crystal & symmetry & functional & mean distance d$_{avg}$ of the 3 nearest atoms from the Zr site [Å] \\
\hline
Zr$_6$Al$_3$CN$_2$ & C2/m, #12 & r²SCAN & 2.278 \\